DFT results

Calculations on Cd₄ZnS₅ [Cm] with MS2 (remark: doubtful: it includes the strain energy of another functional's geometry) yield a ΔHf of -0.64 eV atom⁻¹.
Calculations on MgSn₅O₆ [Pm] with MACE-MPA-0+D3(BJ) (machine-learned potential) yield a ΔHf of -1.64 eV atom⁻¹.
Calculations on Ta3Hf2C5 [Cm] with PBEsol yield a ΔHf of -0.22 eV atom⁻¹.
Calculations on GeSi2C2Sn [P3m1] with r2SCAN+D3(BJ)-ATM yield a ΔHf of 0.35 eV atom⁻¹.
Calculations on a sheet of Sc2Ge2Se5 [P-3m1] (1 layer) with rev-vdW-DF2 yield a ΔHf of -1.01 eV atom⁻¹.
With r2SCAN, we obtain for AgCuSn [I4/mmm] a ΔHf of 0.09 eV atom⁻¹.
Calculations on W₂HfMoSe₈ [P1] with rev-vdW-DF2 yield a ΔHf of -0.67 eV atom⁻¹.
With PBE, we obtain for NaLiGe₂Ta₂O₁₀ [C2] (remark: doubtful: it includes the strain energy of another functional's geometry) a ΔHf of -2.25 eV atom⁻¹.
When TiH2 (Fm-3m) is measured, the formation enthalpy is -144 kJ/mol, or -0.497 eV/atom (cubic, 298 K). With PBEsol, we obtain for delta-TiH2 [Fm-3m] a ΔHf of -0.59 eV atom⁻¹.
Calculations on Ge2BiSbTe5 [Cm] with PBE yield a ΔHf of -0.09 eV atom⁻¹.
With SevenNet-0 (machine-learned potential), we obtain for LiBiI₄ [Imma] a ΔHf of -0.88 eV atom⁻¹.
As measured, Ag2O (Pn-3m) has a formation enthalpy of -30.56 kJ/mol (298 K). With PBE+D3(BJ), we obtain for cubic Ag₂O (remark: doubtful: it includes the strain energy of another functional's geometry) a ΔHf of -0.04 eV atom⁻¹.
With r2SCAN, we obtain for GaAl₂As₃ [I-4m2] (remark: doubtful: it includes the strain energy of another functional's geometry) a ΔHf of -0.57 eV atom⁻¹.
With PBE+D3(BJ), we obtain for TaMo₃S₈ [Imm2] a ΔHf of -1.04 eV atom⁻¹.
Calculations on VSSe [P3m1] with SevenNet-l3i5 (machine-learned potential) (remark: doubtful: it includes the strain energy of another functional's geometry) yield a ΔHf of -0.73 eV atom⁻¹.
With PBEsol, we obtain for PdNi [P-3m1] a ΔHf of 0.09 eV atom⁻¹.
With MS2, we obtain for MgCdIn4O8 [F-43m] (remark: doubtful: it includes the strain energy of another functional's geometry) a ΔHf of -1.71 eV atom⁻¹.
Experiment gives NiTe2 (P-3m1) a formation enthalpy of -21 kcal/mol (298 K). With PBE, we obtain for 1T-NiTe2 [P-3m1] (remark: doubtful) a ΔHf of -0.22 eV atom⁻¹.
Measurements on BN (phase not stated) find a formation enthalpy of -1.318 eV/atom (298 K). Calculations on BN [P-6m2] with PET-MAD-S 1.6 (machine-learned potential) (remark: doubtful: it includes the strain energy of another functional's geometry) yield a ΔHf of -1.41 eV atom⁻¹.
With PET-OMAD-S (machine-learned potential), we obtain for Pd₂Pt₂SiGe₃ [I4mm] a ΔHf of -0.47 eV atom⁻¹.
With vdW-DF, we obtain for Zr₂SnMoTe₈ [P2/m] (remark: not the ground state; doubtful: it includes the strain energy of another functional's geometry) a ΔHf of -0.46 eV atom⁻¹.
Measurements on YBi (Fm-3m) find a formation enthalpy of -44 kcal/mol (NaCl type). With r2SCAN+rVV10, we obtain for rock-salt YBi [Fm-3m] (remark: doubtful: it includes the strain energy of another functional's geometry) a ΔHf of -1.13 eV atom⁻¹.
Calculations on Pt2SSe2Te [Cm] with r2SCAN (remark: doubtful: it includes the strain energy of another functional's geometry) yield a ΔHf of -0.40 eV atom⁻¹.
Calculations on SnBiSbTe₄ [R3m] with MACE-MPA-0 (machine-learned potential) (remark: doubtful: it includes the strain energy of another functional's geometry) yield a ΔHf of -0.25 eV atom⁻¹.